{"formula": "tetragonal ordered TaW0.8Mo0.2", "sg": "P4/mmm, No. 123", "case": "(101) facet, 12.6 Å thick layer", "xc": "rev-vdW-DF2", "remark": "doubtful: it includes the strain energy of another functional's geometry", "surface energy [J m-2]": 3.74}
{"formula": "monoclinic VMo4", "sg": "C2/m, No. 12", "case": "(100) facet, 18.9 Å thick layer", "xc": "PET-OMat-S (machine-learned potential)", "surface energy [J m-2]": 2.81}
{"formula": "tetragonal Ir2Co3", "sg": "I4/mmm, No. 139", "case": "(110) facet, 3.7 Å thick layer", "xc": "DFT-r2SCAN", "remark": "doubtful", "surface energy [J m-2]": 2.66}
{"formula": "tetragonal Ti3IrCo2", "sg": "P4/mmm, No. 123", "case": "(110) facet, 8.3 Å thick layer", "xc": "MACE-MPA-0 (machine-learned potential)", "surface energy [J m-2]": 1.72}
{"formula": "orthorhombic CaMnOS", "sg": "Cmc2_1, No. 36", "case": "(100) facet, 3.7 Å thick layer", "xc": "DFT-HSE06", "remark": "not the ground state; doubtful: the cells may differ in a second way, such as a distortion that only some of them made, so their differences needn't come from the stated change", "surface energy [J m-2]": 0.72}
{"formula": "monoclinic MgSn2", "sg": "C2/m, No. 12", "case": "(100) facet, 9.5 Å thick layer", "xc": "DFT-r2SCAN", "surface energy [J m-2]": 0.37}
{"formula": "Y2ZrP3", "sg": "I4/mmm", "case": "(100) surface, 7.7 Å film", "xc": "DFT-HSE06", "remark": "doubtful: it includes the strain energy of another functional's geometry", "surface energy [J m-2]": 1.52}
{"formula": "tetragonal Ta4WCr", "sg": "P4/mmm, No. 123", "case": "(110) facet, 9.0 Å thick layer", "xc": "SevenNet-l3i5 (machine-learned potential)", "surface energy [J m-2]": 2.22}